Simulation summary

At the PBEsol level, a (0001)-cut slab of Al$_{3}$Ni$_{2}$ (with a thickness of about 10 Å) shows a work function of 4.1 eV.

According to LAK, Sb at the Te position (site 3 of 5) in monoclinic Mg$_{2}$BeCd$_{2}$Te$_{5}$ (space group Cm, #8) (1 of 15 replaced) (remark: doubtful: it includes the strain energy of another functional's geometry) has a substitution energy of 2.3 eV.

According to rVV10, AuGa (space group Pnma) has a density of states within about 0.2 eV of the Fermi level of 0.240 states/eV per atom.

At the PBE level, tetragonal SrRh$_{2}$Ge$_{2}$ (space group I4/mmm, #139) shows a volume of 20 Å³ per atom.

According to optB88-vdW, a (100)-cut slab of NaGa$_{4}$ (~8 Å thick, outermost Ga replaced by In) has a work function of 4.0 eV.

According to PBE, monoclinic Mg$_{4}$PdZn (space group C2/m, #12) has a lattice constant a of 10.66 Å, a lattice constant b of 3.324 Å, a lattice constant c of 6.670 Å, a density of 3.983 g/cm³, a mean distance to the nearest neighbour of 2.770 Å and a β of the conventional cell of 108.4 °.

According to PET-MAD-S 1.6 (machine-learned potential), the neutral H interstitial in monoclinic ordered WSe$_{0.25}$Te$_{1.75}$ (space group Pm, #6) (24-atom supercell, referenced to the pure elements) (remark: doubtful: it includes the strain energy of another functional's geometry) has a defect formation energy of 0.4 eV.

At the vdW-DF level, a two-dimensional crystal of tetragonal CuSnO$_{2}$ (space group P4mm, #99) (4-layer stack) shows a computed band gap of 0.0 eV.

According to LDA, Cl at the Se position (3-fold site) in a sheet of Bi$_{3}$Se$_{4}$ (1 of 16 replaced) has a density of states within about 0.4 eV of the Fermi level of 0.366 states/eV per atom.

At the LDA level, I at the S position in a sheet of HfS$_{2}$ (hafnium disulfide) (1 of 24 replaced) (remark: doubtful) shows a net spin moment of the cell of 0.000 μB and a largest spin moment on one atom of 0.000 μB.

According to r2SCAN, In substituting for Sn (next to 14 Li) in Li7Sn2 (space group Cmmm) (1 in 8) has a density of states within about 0.4 eV of the Fermi level of 0.188 states/eV per atom.

According to optB88-vdW, a two-dimensional crystal of orthorhombic ordered W$_{0.5}$Mo$_{0.5}$Se$_{2}$ (space group Pmmn, #59) (2-layer stack) has an electron affinity of 4.0 eV.

At the r2SCAN level, a (010) slab of monoclinic NbSb$_{2}$ (niobium diantimonide) (space group C2/m, #12) (5.4 Å thick film) shows a work function of 4.4 eV.

At the PBEsol level, tetragonal YSc$_{2}$InN$_{4}$ (space group P4mm, #99) (biaxially strained by -0.75% in the (001) plane) shows a lattice constant a of 3.240 Å and a lattice constant c of 9.362 Å.

According to SevenNet-l3i5 (machine-learned potential), cubic NbN (niobium nitride) (space group Fm$\bar{3}$m, #225) has a highest zone-centre vibration of the computed cell of 472.6 cm⁻¹.

According to PBE, the ilmenite-type zinc metatitanate (0001) surface (space group R$\bar{3}$, #148) (4.7 Å thick film) has a surface energy of 0.5 J/m².

According to HSE06, Ti2SiGeN4O2 (space group P1) has a computed band gap of 3.8 eV.

According to PBEsol, neutral Ge on the Al site in tetragonal LaAlGe (lanthanum aluminum germanide) (space group I4$_{1}$md, #109) (30 atoms per supercell) has a density of states within about 0.4 eV of the Fermi level of 0.355 states/eV per atom.

At the PBEsol level, tetragonal Cd$_{4}$TeSe$_{2}$S (space group P$\bar{4}$2m, #111) shows a bulk modulus of 52 GPa.

At the PBE+D3(BJ) level, trigonal Mo$_{2}$V$_{2}$S$_{5}$Se$_{3}$ (space group P3m1, #156) shows a lattice constant a of 3.195 Å and a lattice constant c of 24.22 Å.

According to PW91, the (100) surface of BaRh2AsP (space group I4mm) (7.9 Å film) has a work function of 3.5 eV.

At the revPBE level, corundum-type indium oxide (remark: doubtful: it includes the strain energy of another functional's geometry) shows an energy of formation of -1.4 eV per atom. Experimentally, In2O3 (R-3c) has a formation enthalpy of -925.92 kJ/mol (α, 298 K).

At the r2SCAN level, the orthorhombic W$_{2}$MoSi$_{6}$ (001) surface (space group C222, #21) (6.6 Å thick film) (remark: doubtful: it includes the strain energy of another functional's geometry) shows a surface energy of 2.2 J/m².

According to PBEsol+D3(BJ), the (110) surface of MgTe (space group Fm-3m) (4.2 Å film) has an ionization potential of 5.0 eV.